Calculated properties

r2SCAN+rVV10 gives Bi2(PO4)Cl3 (P21/m) a magnetic moment of 0.00 μB/atom.
the RPA on formation and cohesion (on PBEsol's orbitals) predicts that Li4BeN2 (R-3m) has a RPA formation energy of -0.67 eV per atom and a cohesive energy E$_{coh}$ from ACFDT-RPA of 3.34 eV per atom.